formula; case; method; remark; result
adsorbed Cr(CO)6 on alpha-quartz SiO2(0001), 9.7 geminal SiOH/nm²; coverage 0.70 × 10¹⁴ cm⁻², molecular state; r²SCAN+rVV10; -; shortest nonbonded distance from adsorbate O to surface Si 3.40 Å
N2O on the Si(100)-(2×1):F surface, one F on every dimer atom; coverage 0.85 × 10¹⁴ cm⁻², molecular state; r²SCAN+rVV10; at best metastable, as a reacted form is lower in r2SCAN+rVV10; "shortest nonbonded distance from adsorbate O to surface Si 3.06 Å; largest change in N-O bond length on adsorption 0.009 Å; largest change in N-N bond length on adsorption -0.005 Å"